Simulation summary

formula, space group, case, theory, remark, result
alpha-Al2O3, -, "H–Zn defect pair (H_i–Zn_Al), charge +2, spin 1, about C1 symmetry, nucleus: O with 4 Al at 1.87 to 2.02 Å, 2.49 Å from the atom with the most spin", PBEsol on HSE06 geometries, -, ¹⁷O A_iso -5.75 MHz; anisotropic ¹⁷O hyperfine coupling constant b (A∥ = a + 2b) -13.0 MHz; electric quadrupole interaction constant eQV_zz/h of O-17 -1.19 MHz; Voronoi spin population of the atom 0.160 electrons
monoclinic ZrO2, -, "O–Nb defect pair (O_i–Nb_Zr), charge 0, spin 1/2, about C1 symmetry, nucleus: O with 3 Zr at 2.04 to 2.18 Å, 2.56 Å from the atom with the most spin", PBEsol on HSE06 geometries, this charge is never the stable one, ¹⁷O A_iso -5.78 MHz; anisotropic ¹⁷O hyperfine coupling constant b (A∥ = a + 2b) -6.44 MHz; electric quadrupole interaction constant eQV_zz/h of O-17 -0.68 MHz; Voronoi spin population of the atom 0.040 electrons
cubic Y2O3, Ia-3, "vacancy–Ca defect pair (Va_O–Ca_Y), charge 0, spin 1/2, on the Y site with 6 O at a mean 2.28 Å, about C1 symmetry, nucleus: O with 4 Y at 2.23 to 2.30 Å, 2.23 Å from the atom with the most spin", r²SCAN on HSE06 geometries, in a test radical the isotropic part was over 25% off the all-electron value, ¹⁷O A_iso -8.93 MHz; anisotropic ¹⁷O hyperfine coupling constant b (A∥ = a + 2b) -1.78 MHz
monoclinic HfO2, P2_1/c, "Zr–S defect pair (Zr_Hf–S_O), charge +1, spin 1/2, on the O site with 3 Hf at a mean 2.08 Å, about C1 symmetry, nucleus: O with 3 Hf at 2.06 to 2.23 Å and 1 S at 2.35 Å, 2.35 Å from the atom with the most spin", PBEsol on HSE06 geometries, this charge is never the stable one, ¹⁷O A_iso -34.7 MHz; anisotropic ¹⁷O hyperfine coupling constant b (A∥ = a + 2b) -40.1 MHz; electric quadrupole interaction constant eQV_zz/h of O-17 -2.85 MHz; Voronoi spin population of the atom 0.252 electrons
hafnium zirconium oxide (HfZrO4), Pc, "Y–W defect pair (Y_Zr–W_Hf), polar orthorhombic phase, Hf and Zr in alternate (001) planes, charge -1, spin 1, about C1 symmetry, nucleus: O with 1 W at 2.10 Å, 2 Zr at 2.15 to 2.30 Å and 1 Hf at 2.22 Å, 2.1 Å from the atom with the most spin", DFT-HSE06, -, ¹⁷O A_iso 1.35 MHz; anisotropic ¹⁷O hyperfine coupling constant b (A∥ = a + 2b) 1.89 MHz; Voronoi spin population of the atom 0.059 electrons; site-projected net spin of p character (PAW sphere) 0.012 electrons